Simulation summary

When monolayer ZrNCl in contact with Ag(110) is calculated with r2SCAN+rVV10, the unrelaxed work of separation is 0.467 J/m², the spacing is 2.696 Å, the work function of the contact is 4.189 eV and the change of vacuum level on adding the sheet is 0.497 eV.